{"compound": "rutile GeO2", "space_group": "P42/mnm", "system": "vanadium (V, which isn't a vacancy) on Ge's site, charge -1, spin 1, about D2h symmetry, nucleus: O with 2 Ge at 1.84 to 1.85 Å and 1 V at 1.97 Å, 1.97 Å from the atom with the most spin, mean of 4 alike", "method": "HSE06", "remark": "the sign means little, as η is near 1", "electric quadrupole interaction constant eQV_zz/h of O-17 [MHz]": -6.28, "η": 0.99}
{"compound": "hexagonal lanthana", "space_group": "#164", "system": "Sr_La–H_i center, charge -1, spin 1/2, about Cs symmetry, nucleus: O with 3 La at 2.32 to 2.34 Å, 1 H at 2.47 Å and 1 Sr at 2.58 Å, 2.47 Å from the atom with the most spin", "method": "r²SCAN on HSE06 geometries", "remark": "this charge is never the stable one", "electric quadrupole interaction constant eQV_zz/h of O-17 [MHz]": -0.72, "site spin magnetisation (Voronoi-cell integration) [electrons]": 0.061}
{"compound": "alpha-Al2O3", "space_group": "R-3c", "system": "Co on Al's site, charge +1, spin 1/2, about C3 symmetry, nucleus: O with 4 Al at 1.84 to 1.98 Å, 3.52 Å from the atom with the most spin, mean of 3 alike", "method": "r²SCAN on HSE06 geometries", "electric quadrupole interaction constant eQV_zz/h of O-17 [MHz]": 2.26, "site spin magnetisation (Voronoi-cell integration) [electrons]": 0.004}
{"compound": "β-gallium(III) oxide", "system": "Al_Ga–Li_Ga center, charge +1, spin 3/2, on the Ga site with 4 O at a mean 1.84 Å and the Ga site with 6 O at a mean 2.00 Å, about C1 symmetry, nucleus: O with 1 Al at 1.94 Å, 1 Li at 1.94 Å and 1 Ga at 2.05 Å, with the most spin", "method": "r²SCAN on HSE06 geometries", "remark": "the ground state is unsure", "electric quadrupole interaction constant eQV_zz/h of O-17 [MHz]": -13.8, "site spin magnetisation (Voronoi-cell integration) [electrons]": 0.859}
{"compound": "monoclinic zirconium dioxide", "space_group": "#14", "system": "C_O–Ti_Zr center, charge +1, spin 1/2, on the O site with 3 Zr at a mean 2.09 Å, about C1 symmetry, nucleus: O with 2 Zr at 2.01 to 2.03 Å and 1 Ti at 2.28 Å, 2.61 Å from the atom with the most spin", "method": "r²SCAN on HSE06 geometries", "remark": "this charge is never the stable one", "electric quadrupole interaction constant eQV_zz/h of O-17 [MHz]": -0.46, "site spin magnetisation (Voronoi-cell integration) [electrons]": 0.037}
{"compound": "α-quartz silica", "space_group": "#154", "system": "Hf_Si–Na_i center, charge 0, spin 1/2, about C1 symmetry, nucleus: O with 2 Si at 1.61 Å, 3.35 Å from the atom with the most spin", "method": "r²SCAN on HSE06 geometries", "remark": "this charge is never the stable one", "electric quadrupole interaction constant eQV_zz/h of O-17 [MHz]": -5.30, "site spin magnetisation (Voronoi-cell integration) [electrons]": 0.045}
{"compound": "zinc oxide", "system": "N_i center, charge 0, spin 1/2, about Cs symmetry, nucleus: O with 4 Zn at 1.96 to 1.97 Å, 3.21 Å from the atom with the most spin, mean of 2 alike", "method": "PBEsol on HSE06 geometries", "remark": "the sign means little, as η is near 1", "electric quadrupole interaction constant eQV_zz/h of O-17 [MHz]": 0.70}
{"compound": "monoclinic hafnium oxide", "space_group": "No. 14", "system": "technetium on the hafnium site, charge -1, spin 1, about C1 symmetry, nucleus: O with 3 Hf at 2.12 to 2.23 Å and 1 Tc at 2.23 Å, 2.23 Å from the atom with the most spin", "method": "r²SCAN on HSE06 geometries", "electric quadrupole interaction constant eQV_zz/h of O-17 [MHz]": -1.47, "site spin magnetisation (Voronoi-cell integration) [electrons]": 0.028}